According to PBEsol, ordered Mg<sub>0.5</sub>Cd<sub>0.25</sub>Hg<sub>0.25</sub>Se [P3m1] has an enthalpy of formation of -0.8 eV per atom.
According to PBEsol, Rb<sub>2</sub>Mg<sub>2</sub>BiAs [Imma] has an enthalpy of formation of -0.6 eV per atom.
According to r²SCAN, Ti<sub>2</sub>Ir<sub>3</sub>Sn<sub>2</sub> [R3m] has an enthalpy of formation of -0.7 eV per atom.
According to r2SCAN+rVV10, ZrV4IrGa2 [I4/mmm] (remark: doubtful: it includes the strain energy of another functional's geometry) has an enthalpy of formation of -0.2 eV per atom.
According to LDA, SrMgP<sub>2</sub>O<sub>7</sub> [C2] (remark: doubtful: it includes the strain energy of another functional's geometry) has an enthalpy of formation of -2.9 eV per atom.
According to PET-OMat-S (machine-learned potential), ordered Ba<sub>1.5</sub>Ca<sub>0.5</sub>Mg [P4/mmm] has an enthalpy of formation of 0.0 eV per atom.
At the PBEsol level, Ca<sub>2</sub>Y<sub>4</sub>Ag<sub>3</sub> [Amm2] shows an enthalpy of formation of -0.1 eV per atom.
At the LDA level, CaNi2Cu4 [I4/mmm] (remark: doubtful: it includes the strain energy of another functional's geometry) shows an enthalpy of formation of -0.1 eV per atom.
At the PBEsol level, MgYCu [P-62m] shows an enthalpy of formation of -0.2 eV per atom.
At the r²SCAN level, CaBe<sub>2</sub>N<sub>2</sub> [I4/mcm] shows an enthalpy of formation of -1.3 eV per atom.
According to PBEsol, K<sub>2</sub>AuBr<sub>5</sub> [C2/m] has an enthalpy of formation of -1.1 eV per atom.
At the r2SCAN+SOC level, CaSb [P6<sub>3</sub>/mmc] shows an enthalpy of formation of -1.1 eV per atom.
According to OFR2, SrRuSb<sub>2</sub> [P4/nmm] (remark: doubtful: it includes the strain energy of another functional's geometry) has an enthalpy of formation of -0.6 eV per atom.
At the AM05 level, Ni<sub>5</sub>In [Cmmm] (remark: doubtful: it includes the strain energy of another functional's geometry) shows an enthalpy of formation of 0.0 eV per atom.
At the HSE06 level, Ni5Ga6 [Immm] (remark: doubtful: it includes the strain energy of another functional's geometry) shows an enthalpy of formation of -0.4 eV per atom.
According to MS-PBEl, W<sub>2</sub>ReMoSn<sub>2</sub> [Cmcm] (remark: doubtful: it includes the strain energy of another functional's geometry) has an enthalpy of formation of 0.0 eV per atom.
According to MACE-MPA-0 (machine-learned potential), Cu<sub>2</sub>Ni<sub>3</sub>Ge<sub>2</sub> [R-3m] has an enthalpy of formation of -0.2 eV per atom.
At the HSE06 level, La<sub>3</sub>ScZn<sub>4</sub> [P4/mmm] (remark: doubtful: it includes the strain energy of another functional's geometry) shows an enthalpy of formation of -0.3 eV per atom.
According to rVV10, WSSe [Pmma] has an enthalpy of formation of -0.7 eV per atom.
According to r²SCAN, CsAsH [C2/m] has an enthalpy of formation of -0.4 eV per atom.
At the PET-OMat-S (machine-learned potential) level, Sc<sub>4</sub>NiCu<sub>3</sub> [P4/mmm] shows an enthalpy of formation of -0.3 eV per atom.
At the PBEsol level, Sc<sub>2</sub>Rh<sub>4</sub>ZnAgB [I4mm] shows an enthalpy of formation of -0.7 eV per atom.
At the PBEsol level, Ba<sub>2</sub>Fe<sub>3</sub>CuGa<sub>10</sub> [Cm] shows an enthalpy of formation of -0.2 eV per atom.
According to TM, Ga<sub>3</sub>SeS<sub>2</sub> [Cm] (remark: doubtful: it includes the strain energy of another functional's geometry) has an enthalpy of formation of -0.6 eV per atom.
According to HSE06, Co<sub>2</sub>AuSn<sub>4</sub> [R-3m] (remark: doubtful: it includes the strain energy of another functional's geometry) has an enthalpy of formation of 0.1 eV per atom.
According to PBEsol, ReGaSi [P4/nmm] has an enthalpy of formation of -0.4 eV per atom.
At the r²SCAN level, ordered CuInS<sub>1.5</sub>Te<sub>0.5</sub> [C2] shows an enthalpy of formation of -0.6 eV per atom.
According to PET-OMAD-S (machine-learned potential), TiNb<sub>4</sub> [C2/m] has an enthalpy of formation of 0.0 eV per atom.
At the PET-OMat-S (machine-learned potential) level, Pb2Cd2Sn4Te7S [Cm] shows an enthalpy of formation of -0.3 eV per atom.
According to HSE06, Pb3SnO6 [R-3] has an enthalpy of formation of -1.1 eV per atom.
According to HSE06, Zr<sub>2</sub>NiS<sub>4</sub> [Cm] has an enthalpy of formation of -1.5 eV per atom.
According to MS0, SrPtAuAl5 [Imm2] (remark: doubtful: it includes the strain energy of another functional's geometry) has an enthalpy of formation of -0.7 eV per atom.